{"compound": "Ag2SnGeTe4", "space_group": "Fmm2, #42", "method": "r²SCAN", "DOS within ~0.2 eV of E_F [states/eV per atom]": 0.057}